Simulation summary

We ran optB88-vdW on WTaS4 (P-6m2, no. 187) (+1% (0001) biaxial strain) and found that its volume is 19.4 Å³/atom.

When ordered Cu3Sn0.5Si0.5 (Pmm2, no. 25) (+1.2% uniaxial deformation along [010]) is calculated with PBEsol, the density of states within about 0.2 eV of the Fermi level is 0.241 states/eV per atom, the energy relative to the unstrained cell is 0.446 meV/atom and the uniaxial stress, positive in tension is 1.015 GPa.

We ran r2SCAN on NiRu (P4/mmm, no. 123) and found that its lowest optical phonon at the zone centre (negative if imaginary) is 183.7 cm⁻¹.

We ran rev-vdW-DF2 on MgSnGe2O4 (I4mm) (at 1.5 GPa) and found that its change in volume is -2.836 %.

We ran PBEsol+D3 on ordered Mg0.5Zn0.5O (P3m1, no. 156) (ordering with P3m1 symmetry, 50% of pairs unlike) and found that its energy relative to the P3m1 order with 17% unlike pairs is -3.901 meV/atom.

We ran PBE on CoNiNa2As2 (P-4m2, no. 115) (-0.75% (110) biaxial strain) and found that its strain normal to the (110) plane is 0.395 %.

When orthorhombic MgSiN2 (Pna21) (+2% biaxial strain in the (010) plane, other dimensions held) is calculated with r2SCAN, the electron effective mass is 0.35 m_e.

When ZnCdSeTe (P3m1, no. 156) is calculated with PBEsol, the lattice constant a is 4.256 Å, the lattice constant c is 7.110 Å, the density is 5.723 g/cm³ and the mean distance to the nearest neighbour is 2.582 Å.

When Cd4HgSe5 (P3m1) (P3m1 order with 20% unlike pairs) is calculated with PBEsol, the formation energy is -0.48 eV/atom.

When Al2ZnP2I2 (R3m, no. 160) is calculated with LDA, the density of states within about 0.4 eV of the Fermi level is 0.302 states/eV per atom.

We ran HSE06@PBE on GeCO4 (P21, no. 4) and found that its theoretical band gap is 5.54 eV.

We ran HSE06@PBE on a sheet of ZrSnN2Cl2 (-1% biaxial strain in its plane) and found that its theoretical smallest direct gap is 2.918 eV.

When SnGeSi2O8 (C2, no. 5) is calculated with PBE, the lattice constant a is 7.288 Å, the lattice constant b is 7.267 Å, the lattice constant c is 7.357 Å, the density is 3.200 g/cm³, the mean distance to the nearest neighbour is 1.674 Å and the β of the conventional cell is 90.03 °.

When SnGe3Si2N8 (Pm, no. 6) is calculated with PBEsol, the theoretical smallest direct gap is 2.233 eV.

When a 2D form of MnBr2 is calculated with r2SCAN, the ionization potential is 6.54 eV.

When Fe3AlO6 (R3, no. 146) is calculated with PBE (remark: doubtful), the electron effective mass is 3.58 m_e.

We ran PBE on SnCdPtCa (Amm2, no. 38) (+1.5% (010) biaxial strain) and found that its density of states within about 0.2 eV of the Fermi level is 0.355 states/eV per atom.

We ran PBEsol on Pb2Au4P3Sb (Cm, no. 8) (-1% uniaxial deformation along [100]) and found that its volume is 22.7 Å³/atom.

We ran revPBE on Pt2Ge (P63/mmc) and found that its density of states within about 0.2 eV of the Fermi level is 0.525 states/eV per atom.

We ran PET-MAD-S 1.6 (machine-learned potential) on ordered W0.8Mo0.2N (P-6m2, no. 187) (ε_biax = +1.6% in the (0001) plane, all other strains zero) and found that its energy relative to the unstrained cell is 11.08 meV/atom and its mean in-plane stress, positive in tension is 10.51 GPa.

We ran PBE on ordered Sn0.75Si0.25C (P-43m, no. 215) and found that its hole mass (harmonic mean over directions) is 0.505 m_e.

When zinc blende SiC (+1.5% (001) biaxial strain) is calculated with revPBE, the theoretical smallest direct gap is 4.500 eV. In experiments on unstrained SiC (3C, F-43m), the smallest direct gap is 6.0 eV (298 K).

We ran mBJ on ScGaO3 (R3c, no. 161) (at the lattice parameters of GaAlO3) and found that its electron effective mass is 2.57 m_e.

When AlCrB3 (Cm, no. 8) (-2% (001) biaxial strain) is calculated with PBE, the volume is 8.9 Å³/atom.